{"formula": "As1 Bi1 Hf2 Rh2", "sg": "Pm, #6", "xc": "r2SCAN", "volume [Å³/atom]": 20}
{"formula": "Ac1 F8 Hg1 Rb2", "sg": "P-1, #2", "xc": "r2SCAN", "hole mass (at 15° from the normal to the ab plane) [m_e]": 18, "hole mass (at 16° from the normal to the bc plane) [m_e]": 38}
{"formula": "Li8 O6 Sc1", "sg": "R-3, #148", "xc": "r2SCAN", "magnetisation [T]": 0.089, "spin polarisation at Fermi level [%]": -95}
{"formula": "La3 Sc1 Se8 Sr3", "sg": "R-3m, #166", "xc": "r2SCAN+rVV10", "mean Bader charge (Sr) [e]": 1.46, "mean Bader charge (La) [e]": 1.72, "mean Bader charge (Sc) [e]": 1.79, "mean Bader charge (Se) [e]": -1.41}
{"formula": "F11 Os2 Sr1", "sg": "I4/mcm, #140", "xc": "r2SCAN", "energy above hull [meV/atom]": 0.0, "cohesive energy [eV/atom]": 4.41, "density [g/cm³]": 5.16, "formation energy with spin-orbit coupling [eV/atom]": -2.444}
{"formula": "ScIrIn2", "sg": "Cmcm", "xc": "r2SCAN", "quadrupole coupling size (In) [MHz]": 195, "highest NQR line (In) [MHz]": 32.4}
{"formula": "Cu1 Mg1 Ru2 Y4", "sg": "R-3m, #166", "xc": "r2SCAN", "permittivity at 633 nm (ε1)": 0.42, "permittivity at 633 nm (ε2)": 15}
{"formula": "KCaVBr6", "sg": "C2/c", "xc": "HSE06", "theoretical band gap [eV]": 2.7}
{"formula": "Cl1 Er1 O3 Se1", "sg": "Pnma, #62", "xc": "r2SCAN", "shear modulus [GPa]": 23.9, "Young's modulus [GPa]": 61.3, "Poisson ratio": 0.28, "density [g/cm³]": 5.05, "hydrostatic bulk modulus [GPa]": 36.4, "universal anisotropy index": 5.2}
{"formula": "ordered W0.25Mo0.75", "sg": "Cmcm, #63", "xc": "r2SCAN", "theoretical band gap [eV]": 0.0}
{"formula": "Ag1 Ca2 Ga2", "sg": "C2/m, #12", "xc": "r2SCAN", "plasma frequency [eV]": 2.97, "rms Fermi velocity [×10⁵ m/s]": 3.96, "resistivity times mean free path [×10⁻¹⁶ Ω m²]": 24.1, "lowest plasma frequency [eV]": 2.31, "highest plasma frequency [eV]": 3.60, "resistivity times mean free path along best axis [×10⁻¹⁶ Ω m²]": 17.2}
{"formula": "Ni3 Rh1", "sg": "C2/m, #12", "xc": "r2SCAN", "mean Bader basin volume (Ni) [Å³]": 10.7, "mean Bader basin volume (Rh) [Å³]": 14.2}
{"formula": "Be1 Cs1 Sb1 Te3", "sg": "P2_1/m, #11", "xc": "r2SCAN+rVV10", "mean Bader basin volume (Cs) [Å³]": 39.2, "mean Bader basin volume (Be) [Å³]": 3.4, "mean Bader basin volume (Sb) [Å³]": 24.6, "mean Bader basin volume (Te) [Å³]": 46.5}
{"formula": "As2TeSe2", "sg": "R3m", "xc": "r2SCAN+rVV10", "mean electron effective mass [m_e]": 0.15}
{"formula": "LaNiGa3", "sg": "I4mm", "xc": "r2SCAN", "bulk modulus [GPa]": 92}
{"formula": "Fe1 Mn3 Ti2", "sg": "P6_3/mmc, #194", "xc": "r2SCAN", "field gradient Vzz (Ti) [×10²¹ V/m²]": -0.55, "field gradient's asymmetry (Ti)": 0.30, "quadrupole coupling size (Ti) [MHz]": 3.30, "highest NQR line (Ti) [MHz]": 0.700, "field gradient Vzz (Mn) [×10²¹ V/m²]": -2.12, "field gradient's asymmetry (Mn)": 0.50}
{"formula": "Hf4 Ir5 Y1", "sg": "P4/mmm, #123", "xc": "r2SCAN", "states at Fermi level with spin-orbit coupling [per eV per atom]": 0.59, "cohesive energy with spin-orbit coupling [eV/atom]": 6.97}
{"formula": "C4H22Cl3NdO10", "sg": "P-1, #2", "xc": "r2SCAN+rVV10", "elastic constant (C24) [GPa]": 2.3, "elastic constant (C25) [GPa]": -2.9, "elastic constant (C26) [GPa]": 0.3, "elastic constant (C34) [GPa]": 3.7, "elastic constant (C35) [GPa]": -3.5, "elastic constant (C36) [GPa]": -4.9}
{"formula": "Mo4 W5", "sg": "I4/mmm, #139", "xc": "r2SCAN", "shear modulus [GPa]": 146, "Young's modulus [GPa]": 377, "Poisson ratio": 0.29, "density [g/cm³]": 15.2, "hydrostatic bulk modulus [GPa]": 299, "universal anisotropy index": 0.09}
{"formula": "Br5 K4 Tl1", "sg": "Immm, #71", "xc": "r2SCAN shifted to the HSE06 gap + spin-orbit coupling", "onset of direct absorption at 1 per μm [eV]": 3.97, "theoretical onset above band gap [eV]": 0.04, "onset of direct absorption at 10 per μm [eV]": 4.02, "direct absorption at 589 nm [per μm]": 0.00, "efficiency of an ideal solar cell 0.5 μm thick by direct absorption [%]": 0.0}
{"formula": "Rb2CuHgF6", "sg": "I4/mmm", "xc": "r2SCAN+U", "energy above hull [meV/atom]": 0.0, "density [g/cm³]": 5.59, "formation energy with spin-orbit coupling [eV/atom]": -2.295}
{"formula": "K2ReO3", "sg": "P63/mcm", "xc": "r2SCAN", "formation energy [eV/atom]": -1.8}
{"formula": "MgRh4Zn2Sn", "sg": "P4/mmm", "xc": "r2SCAN", "interband ε2 (0.5 eV)": 19, "interband ε2 (0.75 eV)": 17, "interband ε2 (1 eV)": 17, "interband ε2 (1.25 eV)": 17, "interband ε2 (1.5 eV)": 18, "interband ε2 (2 eV)": 17}
{"formula": "SrMgPt2Ga", "sg": "I-4m2", "xc": "r2SCAN", "interband ε2 (0.5 eV)": 52, "interband ε2 (0.75 eV)": 29, "interband ε2 (1 eV)": 26, "interband ε2 (1.25 eV)": 25, "interband ε2 (1.5 eV)": 19, "interband ε2 (2 eV)": 13}
{"formula": "In1 O4 Rh1 Zn1", "sg": "Imma, #74", "xc": "r2SCAN", "bulk modulus [GPa]": 173}
{"formula": "ScPd7", "sg": "Fm-3m", "xc": "r2SCAN", "permittivity at 633 nm (ε1)": -6.3, "permittivity at 633 nm (ε2)": 16}
{"formula": "Zr2Fe2Ni5", "sg": "C2/m", "xc": "r2SCAN", "volume [Å³/atom]": 13}
{"formula": "C16H15BrN2OS2", "sg": "P-1, #2", "xc": "HSE06", "theoretical band gap [eV]": 2.9}
{"formula": "Al1 La1 Ni1 Pd1", "sg": "P6_3mc, #186", "xc": "r2SCAN", "formation energy [eV/atom]": -0.7}
{"formula": "Sr4CuTi3O12", "sg": "Im-3m", "xc": "r2SCAN", "magnetisation [T]": 0.071, "spin polarisation at Fermi level [%]": 0.0}
{"formula": "Be1 Ga2 I4", "sg": "Cm, #8", "xc": "r2SCAN+rVV10 shifted to the HSE06 gap", "onset of direct absorption at 1 per μm [eV]": 3.23, "theoretical onset above band gap [eV]": 0.47, "onset of direct absorption at 10 per μm [eV]": 3.37, "direct absorption at 589 nm [per μm]": 0.00, "efficiency of an ideal solar cell 0.5 μm thick by direct absorption [%]": 2.2}
{"formula": "C16H20Cl2CuN4O10", "sg": "P-1", "xc": "r2SCAN+rVV10", "elastic constant (C11) [GPa]": 28.3, "elastic constant (C12) [GPa]": 10.5, "elastic constant (C13) [GPa]": 9.4, "elastic constant (C22) [GPa]": 38.0, "elastic constant (C23) [GPa]": 10.5, "elastic constant (C33) [GPa]": 36.3}